DFT results

Calculations on Hg substituting for In (site 1 of 2) in Ti2In5 (space group P4/mbm) (1 in 20) with HSE yield a substitution energy E_sub of 0.29 eV.
With WC, we obtain for the (101) surface of tetragonal Sc4ZrNi5 (space group P4/mmm, no. 123) (film thickness 12.2 Å) a WF of 3.13 eV.